Calculated properties

bare In0.5Ga0.5As(110), surface Ga atom (bonded to 3 As; 0.8 Å below the surface's top heavy atom; one of 3 alike) / HSE06 ΔSCF on r²SCAN+rVV10 geometries (remark: its lab check passed, but had no case like this; the alloy is an ordered stand-in) / ΔBE(Ga 2p3/2) vs. the substrate peak 0.24 eV
gas-phase reaction BCpMe2 → BMe2 + Cp / ωB97M(2)//PBE0-D3(BJ) (remark: not checked against measurements) / bond dissociation enthalpy (BDE) at 298 K 367.9 kJ/mol
zinc blende GaN with Zn on 12.5% of the cation sites and Si on 12.5% of the cation sites, stress-free, one quasi-random Ga36Zn6Si6N48 cell / r²SCAN+rVV10 / effective coordination of N atoms 3.8 / average first-shell bond length of N 1.912 Å
thermal ALD, film: CoSi, starting surface: CoSi(100), mixed Co/Si termination, pulse sequence: CoCl2, SiH3Cl, doses: 10 Pa for 2 s then 100 Pa for 10 s, with 5 s purges / a mean-field microkinetic model on RPBE//rev-vdW-DF2 (worse than guessing on published processes) (remark: this model missed its lab check; growth from the precursor alone may be false; some by-products' volatility is assumed; self-limited growth, off the film's composition) / net Co growth per cycle at 100 °C 10 atoms/nm² / net Si growth per cycle at 100 °C 20 atoms/nm²
gas-phase dissociative ionization e⁻ + HfH(iPr)3 → HfH(iPr)2 + iPr⁺ + 2 e⁻ / r²SCAN-D4//ωB97X-D3(BJ) (remark: not checked against measurements) / thermochemical onset at 0 K 10.37 eV
clean (0001) facet of Ru, reaction CF3C2H4SH → C3H4F3S* + H* (by S-H scission), A = 1.01 nm² per cell / r²SCAN+rVV10 (remark: not checked against measurements) / final-state energy with products adsorbed, relative to reactants at infinite separation -3.33 eV
amorphous InGaZnO4, 24 Ga atoms, quenched, defect-free, sample ID 2 / r2SCAN meta-GGA (remark: not checked against measurements; a learned potential made the glass) / initial-state ΔBE(Ga 1s), avg. of the 17 atoms bonded to 4 O vs. avg. of all Ga 0.00 eV / initial-state ΔBE(Ga 1s), avg. of the 7 atoms bonded to 5 O vs. avg. of all Ga 0.01 eV
NiAl (nickel monoaluminide) (Pm-3m), cobalt diffusing by the vacancy mechanism, replacing nickel, with a nickel-site vacancy as its partner / RPBE on r²SCAN geometries (remark: not checked against measurements) / binding energy of the solute–vacancy pair (positive values mean binding) 0.01 eV
aqueous-phase deprotonation step [YF3(H2O)4] → [YF3(OH)(H2O)2]⁻ + H2O + H⁺ / r²SCAN-D4/SMD//B3LYP-D4 with no outer waters and a literature proton hydration energy (remark: the same calculation in ωB97M-V/SMD missed its lab check; the method's mean absolute error on like measurements is 4.0 log units) / −log₁₀ Ka (T = 25 °C) 12.0
clean (110) facet of Mo, reaction [C4H7O]* + HfCl4 → Cl* + [C4H7O]HfCl3* at a full inhibitor layer of butanal (bound by butanal → C4H7O* + ½ H2; 5.9 per nm²), less one molecule per cell,, A = 1.54 nm² per cell / r²SCAN+rVV10 (remark: an inhibitor lifts off the surface, over an unknown barrier; an unconfirmed saddle; includes a rearrangement of the surface) / length of the reacting Hf–O bond in the transition-state structure 2.93 Å / length of the reacting Hf–Cl bond in the transition-state structure 2.59 Å / length of the reacting Cl–Mo bond in the transition-state structure 2.66 Å / length of the reacting O–Mo bond in the transition-state structure 2.22 Å
YNi2P2 (I4/mmm), geometry optimized at the r²SCAN level / r2SCAN meta-GGA / vF (Fermi-surface average) 5.72 ×10⁵ m/s
(N,N'-diisopropylacetamidinato)copper dimer adsorbed on α-cristobalite SiO2(101) with 4.9 single silanols per nm², coverage 0.61 per nm², intact / rev-vdW-DF2//r²SCAN+rVV10 (remark: the same calculation in r2SCAN+rVV10 missed its lab check) / E_ads (negative for stable adsorption) -1.47 eV
HfSi (hafnium monosilicide) (Pnma), (110)-oriented surface, outer planes as cut: Si/Si/Hf/Hf at depths of 0.0/0.3/0.7/1.2 Å, axes: 6.9 × 3.8 × 5.2 Å / optB88-vdW//rev-vdW-DF2 (remark: not checked against measurements) / E_surf (at mid-range chemical potentials) 1.89 J m⁻²
gas-phase dissociation TaCl3(NMe2)⁻ → TaCl3 + NMe2⁻ / ωB97M-V//ωB97X-D3(BJ) (remark: not checked against measurements; a ground state's spin is unsure; spin-contaminated) / dissociation energy (T = 0 K) 4.37 eV
[ZnF4]²⁻ anion in water, four-coordinate tetrahedral, total spin 0 / ωB97M-V/SMD//B3LYP-D4 with 12 explicit outer waters / total intrinsic atomic orbital (IAO) charge on the outer waters -0.58 e
(2×1)-reconstructed Si(100) surface with each dimer atom capped by a single F, etch step (*O)(*Si)(*SiF)SiF + HF(g) → (*O)(*SiF)SiF2 + *SiH (HF breaking the Si-Si back bond; O inserted in one of its back bonds), simulation cell of 1.18 nm² / transition-state theory on r²SCAN+rVV10 (remark: this method missed its lab check on barriers) / log10 of the forward rate per vacant site (s⁻¹) from the gas at a reactant partial pressure of 1 Torr and 25 °C -14.7 / log10 of the forward rate per vacant site (s⁻¹) from the gas at a reactant partial pressure of 1 Torr and 250 °C -7.1 / log10 of the forward rate per vacant site (s⁻¹) from the gas at a reactant partial pressure of 1 Torr and 600 °C -2.9 / base-10 logarithm of the first-order rate constant in s⁻¹ for reaction of the adsorbed reactant at 25 °C -12.7 / base-10 logarithm of the first-order rate constant in s⁻¹ for reaction of the adsorbed reactant at 250 °C -2.1 / base-10 logarithm of the first-order rate constant in s⁻¹ for reaction of the adsorbed reactant at 600 °C 3.6
clean C54 TiSi2(001) surface, surface Si atom (bonded to 2 Si and 2 Ti, and to O of the adsorbate; 0.1 Å below the adsorbate-free surface's top heavy atom) beside reacted O2 (split into 2 × O (on Si and Ti)), adsorbed at an areal density of 0.64/nm² / r²SCAN on r²SCAN+rVV10 geometries (remark: the thin slab distorts; the surface is metastable, as it has a lower form; other products may be lower) / ground-state partial charge on Si from Bader analysis 0.32 e / Bader charge on core-ionised Si, counting the hole's positive charge -0.33 e
gas-phase ion-pair formation e⁻ + AlMe(NMe3) → Al(NMe3)⁺ + CH3⁻ + e⁻ / CCSD(T)//ωB97X-D3(BJ) (remark: not checked against measurements) / thermochemical onset at 0 K 7.55 eV
α-titanium (P63/mmc), migration of the Mg_{Ti}–V_{Ti} pair, path: the lowest for long-range travel within one plane / DFT (PBEsol) (remark: a rival form or path lies close; this method missed its lab check) / minimum eigenvalue of ΔPij = Pij(saddle) − ⟨Pij(ground state)⟩, averaged over orientations, P being the elastic dipole tensor (positive for expansion) -6.7 eV / intermediate principal component of the activation elastic dipole, saddle point minus orientation-averaged ground state (positive if it expands the crystal) -0.9 eV / highest principal value of the activation elastic dipole tensor (saddle point minus orientation-averaged ground state, positive for expansion) 3.4 eV
clean (110) facet of W, reaction Hf(MeCp)2Me(OMe) → C14H19HfO* + H* (by C-H scission; Hf(MeCp)2Me(OMe) = methoxo(methyl)bis(methylcyclopentadienyl)hafnium) at a full inhibitor layer of 3-hexyne (bound by hexyne → C6H9* + ½ H2; 3.4 per nm²), less one molecule per cell,, A = 1.48 nm² per cell / optB88-vdW//r²SCAN+rVV10 (remark: not checked against measurements) / final-state energy with products adsorbed, relative to reactants at infinite separation -0.79 eV
solid Ru(C4H6)(CO)3 (C4H6 has SMILES C=CC=C), molecular crystal, space group Pnma, 4 formula units per primitive cell, hypothetical packing copied from the Fe analogue / rev-vdW-DF2 (remark: this method missed its lab check on differences between like compounds; this functional's sublimation energies depend on the pseudopotentials) / static sublimation energy without vibrational contributions 72.7 kJ/mol / ΔH_sub(298 K) 67.4 kJ/mol / E(unrelaxed isolated molecule) − E(crystal per molecule) 73.7 kJ/mol / monomer relaxation energy E(optimized) − E(crystal geometry) -1.0 kJ/mol
interstitial H near the interface of nitrided SiO2 on the polar faces of 4H-SiC, 4.9 Å into the 4H-SiC from interface 1, the Si face, (0001), of 4H-SiC against nitrided SiO2, bonded to 1 C + 1 Si at charge +1, bonded to 4 Si at charge -1, Fermi level at the VBM of 4H-SiC, against H2 molecules / r2SCAN meta-GGA (remark: one site in one model; not checked against measurements) / formation energy (q = +1) 1.01 eV / formation energy (q = 0) 2.95 eV
reconstructed hydroxylated hexagonal La2O3(0001) with OH groups after adsorption of 1.7 HF/nm², surface area of 1.20 nm² per cell / r²SCAN+rVV10 (remark: a rebuilt layer, which a real surface needn't reach; from a provisional projection) / initial mean ICOHP of intact O–La backbonds, surface O later bonded to 1 added H -4.83 eV / average O-La back-bond ICOHP after surface modification (unbroken bonds, surface O with 1 added H) -2.82 eV
a-In–Ga–Zn–O with cation ratio In:Ga:Zn = 5:1:6, In atom (neighbours O at 2.09, 2.14, 2.16, 2.22 and 2.24 Å; nearest metal In at 3.30 Å; 4.43 Å from the defect) at an O vacancy (charge +1; the missing O was bonded to 1 In, 1 Ga and 1 Zn; nearest metals Zn at 1.7 Å, Ga at 1.9 Å, In at 2.7 Å, Zn at 3.3 Å and Zn at 3.3 Å) / HSE06 on r²SCAN geometries (remark: a learned potential made the glass; it may ionize in a larger cell; this form is never the stable one in HSE06) / s contribution to the local spin moment in the PAW sphere 0.003 electrons / np↑ − np↓ within the atomic PAW sphere 0.001 electrons / d contribution to the atomic spin moment inside the PAW sphere 0.000 electrons
freestanding WS2 monolayer with adsorbed SiCl4, 0.72 intact molecules per nm² / r²SCAN+rVV10 (remark: not checked against measurements) / E_ads (negative for stable adsorption) -0.38 eV
gas-phase reaction Ti(SiH3)(NMe2)3 → Ti(SiH3)(NMe2)2 + NMe2 / ωB97M-V//PBE0-D3(BJ) (remark: not checked against measurements; unsure, as CCSD(T) disagrees) / bond dissociation enthalpy (BDE) at 298 K 339.7 kJ/mol / ΔGr at 298 K and 1 bar 273 kJ/mol / ΔGr at 500 K and 1 bar 229 kJ/mol / ΔGr at 700 K and 1 bar 186 kJ/mol
C solute atom in the Σ9 (114)/[1-10] symmetric tilt GB of face-centred cubic Rh, area per solute atom of 1.23 nm² / DFT (PBEsol) (remark: only its sign in r2SCAN was checked against measurements; the fracture surfaces are metastable) / Rice-Wang change in cleavage work per impurity atom (negative when embrittling), impurity at its minimum-energy site on either cleaved surface -0.84 eV
zinc-blende aluminum antimonide, Ga_{Al} / r²SCAN+rVV10 with HSE06 band edges / only stable charge state q 0.00 e
interstitial Cl in amorphous In-Ga-Zn oxide (In:Ga:Zn = 4:2:3), mean over sites, Fermi level at the conduction band minimum, against ½Cl2 / DD-PBE0 (remark: a learned potential made the glass; not checked against measurements) / defect formation energy, q = -1 -1.09 eV
gaseous Se(NHMe)2⁻, doublet, in loosely held pieces, anion of: bis(methylamido)selenium / ωB97X-D3(BJ) (remark: the ion is at best metastable) / q_Hirshfeld(Se) -0.59 e / Hirshfeld spin population on the Se atom 0.00
isolated Na⁰–Hg⁰ atom pair, lowest state found, referenced to the free atoms / scalar-relativistic CCSD(T) (remark: not checked against measurements) / interatomic potential energy U(r) at r = 2 Å 2.709 eV / interatomic potential energy U(r) at r = 2.2 Å 1.352 eV / interatomic potential energy U(r) at r = 2.4 Å 0.645 eV / interatomic potential energy U(r) at r = 2.6 Å 0.280 eV / interatomic potential energy U(r) at r = 2.8 Å 0.096 eV / interatomic potential energy U(r) at r = 3 Å 0.008 eV
clean Ge(001)-2×1, reaction SiH2(g) → SiH2* (addition to dangling bonds; the Si atom bridges the two sites) at neighbouring atoms of two dimers in one row (bare Ge and bare Ge), 2.56 nm² cell / HSE06-D3(BJ)//r²SCAN+rVV10 (remark: not checked against measurements; a structure isn't fully relaxed) / E(product) − E(separated reactants) -3.01 eV